Calculated properties

## Ra6NpO8 (Fm-3m)
r2SCAN meta-GGA results
μ0M: 0.094 T
P(EF): 23 %

## Pd8Pt2Cu (C2/m)
r2SCAN meta-GGA results
μ0M: 0.17 T
P(EF): -30 %

## KCuVCl5 (C2/c)
r²SCAN+U results
μ0M: 0.12 T

## Ce3MnBi5 (P6_3/mcm)
r²SCAN+rVV10 results
μ0M: 0.31 T
P(EF): 54 %

## TlCr3Se5 (C2/m)
r2SCAN meta-GGA results
μ0M: 0.17 T

## ZnZr2F11 (C2/c)
r2SCAN meta-GGA results
μ0M: 0.061 T

## Fe12SiB5 (Immm)
r2SCAN meta-GGA results
μ0M: 1.82 T
P(EF): -44 %

## G-phase Cr6Ni16Si7
r2SCAN meta-GGA results
μ0M: 0.29 T
P(EF): 13 %